Calculated properties

Formula	Space group	Functional	Result
CoFeGd2Si2	P-4m2, no. 115	DFT (r2SCAN)	interband ε2 (3 eV) 10; interband ε2 (5 eV) 8.4
GdMn2O5Ra	P4/mmm, no. 123	r2SCAN+U	interband ε2 (0.5 eV) 0.00; interband ε2 (0.75 eV) 0.00; interband ε2 (1 eV) 0.00; interband ε2 (1.25 eV) 0.15; interband ε2 (1.5 eV) 0.20; interband ε2 (2 eV) 0.20